{"formula": "PH3 adsorbed on the clean Ag(111) surface", "case": "coverage 0.87 per nm², intact", "xc": "rev-vdW-DF2", "remark": "the same calculation in r2SCAN+rVV10 missed its lab check", "adsorption energy (negative if bound) [eV]": -0.51}
{"formula": "IrF6 adsorbed on Al/Ir-terminated IrAl(110) precovered with 15.6 Ir per nm²", "case": "1.02 nm² cell", "xc": "RPBE//rev-vdW-DF2", "remark": "the same calculation in rev-vdW-DF2 missed its lab check on clean surfaces", "adsorption energy E_ads (negative = bound) [eV]": -1.49}